| formula | space group | method | V/N [Å3/atom] |
|---|---|---|---|
| niobium subnitride (Nb₂N) | #58 | r²SCAN | 13.5 |
| NiFe₂SnO₆ | #58 | r2SCAN+U | 11.1 |
| HfTiSe3 | P-1 | r2SCAN+rVV10 | 22.0 |
| LaGaTeO6 | P-31c | r²SCAN | 13.4 |